Calculated properties

Task: estimate the ωB97X-D3(BJ) result for the gas-phase abstraction Pt(acac)2 + O → Pt(CH3C(O)CHC(CH2)O)(acac) + OH (acac: acetylacetonate).
Answer: Hirshfeld charge of Pt in the first product 0.34 e, r(O–H) for the bond formed in the second product 0.98 Å, Mayer bond order of the new O-H bond in the second product 0.99 and Hirshfeld charge on O in the second product -0.17 e